La$_{2}$Au [Pnma], r2SCAN structure, axes b < a < c by LAK -> ballistic conductance per area (across the (001) plane) 0.246 ×10¹⁵ S/m², ballistic conductance per area (across the (100) plane) 0.387 ×10¹⁵ S/m², ballistic conductance per area (across the (010) plane) 0.405 ×10¹⁵ S/m², ballistic conductance per area (across the (110) plane) 0.418 ×10¹⁵ S/m², ballistic conductance per area (across the (101) plane) 0.347 ×10¹⁵ S/m², ballistic conductance per area (across the (011) plane) 0.386 ×10¹⁵ S/m²
N_Cl substitutional defect in freestanding single-layer β-ZrNCl by HSE06 (remark: not checked against measurements) -> formation energy when neutral (from N2 gas and Cl2 gas) 4.62 eV